Calculated properties

monoclinic HfO₂ (P2₁/c), H at an interstitial site, charge +1, C1 symmetry, local vibrational mode: the highest of 2, mainly a stretch of O-H; DFT-r2SCAN; fraction of the mode's kinetic energy localized on the defect's H atom 0.94; modal KE fraction (O neighbour, 0.98 Å from defect H) 0.06
diamond cubic Si (Fd3̄m), O–Te defect pair (Oᵢ–Te_Si), charge +1, Cs symmetry, local vibrational mode: the 2nd highest of 2, mostly of atoms other than the defect's O; DFT-r2SCAN; fraction of the mode's kinetic energy on a Si atom 1.63 Å from the defect's O atom 0.47; fraction of the mode's kinetic energy on a Si atom 1.60 Å from the defect's O atom 0.45; fraction of the mode's kinetic energy localized on the defect's O atom 0.05
bixbyite In₂O₃ (Ia3̄), H–N defect pair (Hᵢ–N_O), charge 0, C1 symmetry, local vibrational mode: the 2nd highest of 4, a bend or wag of H across its bond to N; DFT-r2SCAN; fraction of the mode's kinetic energy localized on the defect's H atom 0.98; displacement angle θ relative to ⟨111⟩ (defect H) 25 degrees
zinc blende SiGe, O–H defect pair (Oᵢ–Hᵢ), an ordered alloy, charge +1, C1 symmetry, local vibrational mode: the 2nd highest of 5 found about its light atoms, a bend or wag of H across its bond to O; DFT-r2SCAN (remark: further local modes may be missing); fraction of the mode's kinetic energy localized on the defect's H atom 0.94; fraction of the mode's kinetic energy localized on the defect's O atom 0.06; displacement angle θ relative to ⟨111⟩ (defect H) 4 degrees